SrInP (P3m1) / HLE17 (remark: doubtful) / average electron effective mass: 0.18 mₑ
Hf$_{2}$PdSb$_{3}$ (P$\bar{4}$m2) / r2SCAN / electronic density of states near the Fermi level (within about 0.4 eV): 0.476 states/eV per atom / highest zone-center phonon frequency of the computed cell: 185.8 cm-1
LaO$_{2}$ (Immm) / HSE06 / calculated minimum direct energy gap: 4.582 eV
AuAl (P6/mmm) / r2SCAN / cell volume per atom: 19.2 Å3/atom
ZrMoSe$_{4}$ (Pmmn) / r2SCAN (remark: doubtful: it includes the strain energy of another functional's geometry) / ΔH$_{f}$: -0.96 eV/atom
Co3InN (Pm-3m) / r2SCAN / magnetic moment: 0.67 μ_B/atom
rhombohedral perovskite LaCoO$_{3}$ / MACE-MPA-0 (machine-learned potential) / highest zone-center phonon frequency of the computed cell: 363.0 cm-1
Tl$_{3}$OCl (C2/m) / PBEsol (remark: doubtful: it includes the strain energy of another functional's geometry) / ΔH$_{f}$: -0.64 eV/atom
SrMgAl$_{4}$ (P6/mmm), uniaxially strained by -1% along [11$\bar{2}$0] / HISS / cell volume per atom: 22.2 Å3/atom
YScCu$_{2}$Ga$_{2}$ (P$\bar{3}$m1) / r2SCAN / ΔH$_{f}$: -0.59 eV/atom
SrAg$_{2}$O$_{2}$ (I4$_{1}$/amd) / r2SCAN (remark: without LO-TO splitting) / highest phonon wavenumber at q = 0 (without LO–TO splitting): 538 cm-1
Cs2CuAuI6 (I4/mmm) / HSE06 / calculated minimum direct energy gap: 1.576 eV
MgBe$_{4}$SSe$_{4}$ (I$\bar{4}$m2) / PBEsol / bulk modulus B$_{0}$: 74 GPa
SrAgZnGa (R3m), using the SrPdZnGa cell parameters / PBEsol / calculated E$_{g}$: 0.00 eV
Ca6ZrSe8 (Fm-3m), -1.2% biaxial strain in the (111) plane / r2SCAN / a: 11.72 Å / ρ$_{calc}$: 3.978 g/cm3 / mean NN distance: 2.836 Å / shortest Zr–X distance (X in the first shell): 2.731 Å / longest Zr bond length in the first coordination shell: 2.731 Å / out-of-plane strain ε$_{⊥}$ for the (111) orientation: 0.850 %
Hf$_{2}$RuCu (Fm$\bar{3}$m) / HSE06 (remark: without LO-TO splitting) / highest phonon wavenumber at q = 0 (without LO–TO splitting): 162 cm-1
Rb$_{2}$CdZrO$_{4}$ (I$\bar{4}$) / MACE-MPA-0 (machine-learned potential) / G$_{Hill}$: 10.15 GPa / polycrystalline Young's modulus (Hill): 27.52 GPa / elastic modulus C$_{11}$: 72.25 GPa / elastic modulus C$_{12}$: 24.90 GPa / elastic modulus C$_{13}$: 30.49 GPa / elastic modulus C$_{33}$: 26.43 GPa
Cu$_{6}$Zn$_{2}$N (Fm$\bar{3}$m) / PET-OMat-S (machine-learned potential) / cell volume per atom: 12.0 Å3/atom
Ta3MoCo2 (Fmm2) / r2SCAN (remark: without LO-TO splitting) / highest phonon wavenumber at q = 0 (without LO–TO splitting): 346 cm-1
Ca$_{4}$Au (Pm$\bar{3}$m) / r2SCAN-L / electronic density of states near the Fermi level (within about 0.2 eV): 0.985 states/eV per atom
CaCu$_{4}$In (F$\bar{4}$3m), uniaxially strained by -1.5% along [001] / HSE06 / calculated E$_{g}$: 0.00 eV
HgHfI$_{6}$ (R$\bar{3}$) / PBEsol (remark: doubtful) / ⟨ε$_{∞}$⟩: 9.198 / long-wavelength index of refraction (isotropic average): 3.033
Al$_{3}$BSb$_{4}$ (R3m) / rev-vdW-DF2 (remark: doubtful: it includes the strain energy of another functional's geometry) / ΔH$_{f}$: 0.09 eV/atom
SnGe (P3m1) / vdW-DF3-opt1 / cell volume per atom: 29.0 Å3/atom